- gas-phase oxygen transfer Rh(Me-amd)(CO)2 + N2O → RhO(Me-amd)(CO)2 + N2, Me-amd: N,N'-dimethylacetamidinate: ωB97X-D3(BJ) (remark: a species has a lower, rearranged form) r(Rh–O) for the bond formed in the first product 1.78 Å, Mayer bond order between the newly bonded Rh and O atoms in the first product 1.49, Rh Hirshfeld charge (first product) 0.43 e
- gas-phase ligand exchange Rh(C2H4)2(acac) + GeH4 → RhH(C2H4)2 + GeH3OC(CH3)(CHC(CH3)(O)), acac: acetylacetonate: ωB97X-D3(BJ) reacting Rh-O bond length in reactant 1 2.05 Å, Mayer bond index for the Rh-O bond that reacts in the first reactant 0.72, Hirshfeld charge of Rh in the first reactant 0.36 e, Ge–H interatomic distance for the bond undergoing reaction in the second reactant 1.53 Å, second-reactant Mayer bond order for the Ge–H bond that undergoes reaction 0.96, Hirshfeld atomic charge q(Ge) in the second reactant 0.24 e
- the transition state of the gas-phase protolysis Rh(hfac)(CO)2 + HI → RhI(CO)2 + Hhfac, singlet path; Hhfac: hexafluoroacetylacetone (enol), hfac: hexafluoroacetylacetonate: ωB97X-D3(BJ) length of the Rh-O bond being cleaved 2.06 Å, MBO(Rh–O) for the breaking bond 0.39, length of the H-I bond being cleaved 1.63 Å, MBO(H–I) for the breaking bond 0.90, Rh-I distance (forming bond) 2.68 Å, Mayer bond order of the developing rhodium–iodine bond 0.53
- gas-phase ligand exchange (hfac)Rh(CO)2 + HCOOH → Rh(HCOO)(CO)2 + hfacH, Hhfac: hexafluoroacetylacetone (enol), hfac: hexafluoroacetylacetonate: ωB97X-D3(BJ) r(Rh–O) for the bond formed in the first product 2.11 Å, Mayer bond order between the newly bonded Rh and O atoms in the first product 0.84, Rh Hirshfeld charge (first product) 0.28 e, H–O internuclear separation for the new bond in the second-listed product 0.99 Å, Mayer bond index for the H-O bond formed in the second product 0.88